Simulation summary

Calculations on Ta2CoSi2 in C2/m with r²SCAN yield a distance between the nearest cobalt and silicon atoms of 2.20 Å and a distance between the nearest tantalum and silicon atoms of 2.58 Å.
With r²SCAN, we obtain for tetragonal SrAl2Ge2 in I4/mmm, #139 a volume of 22.4 Å³/atom.
With r²SCAN, we obtain for rhombohedral TiVWCo9 in R3m, #160 a site-projected magnetic moment of Ti of -0.51 μB, a site-projected magnetic moment of V of -1.13 μB and a site-projected magnetic moment of W of -0.35 μB.
With r²SCAN, we obtain for CaYPd4In2 in P-6m2 an intraband plasma frequency of 5.27 eV, a square root of the mean-square Fermi velocity of 6.62 ×10⁵ m/s, a ρ0λ product of 12.4 ×10⁻¹⁶ Ω m², a ħω_p,min of 3.86 eV, a max. plasma freq. of 5.85 eV and a resistivity–mean free path product along the best axis of 10.3 ×10⁻¹⁶ Ω m².
With r2SCAN+rVV10, we obtain for Ba2Ca2BiAsO in I4mm an effective mass of electrons of 0.22 m0.
Calculations on BaRhIn in C2/m with r²SCAN yield a real part of the relative permittivity at 633 nm of -2.9 and a dielectric loss factor ε″ at 633 nm wavelength of 15.
Calculations on rhombohedral RbGaAl2Br8 in R-3, #148 with r2SCAN+rVV10 yield a splitting of the top two valence bands of 0.67 eV.
Calculations on triclinic C4H5O3F3 in P-1, #2 with r2SCAN+rVV10 yield a bulk modulus K of 14 GPa.